Formula, Case, Method, net Bader charge on O in the ground state [e], Change in O Bader charge relative to the perfect crystal [e]
low quartz (silica), "(Hf_Si–H_i) defect complex, charge +1, atom: O with 1 H at 1.00 Å, 1 Si at 1.71 Å and 1 Hf at 2.09 Å, 1.0 Å from the defect", r2SCAN, -1.46, 0.16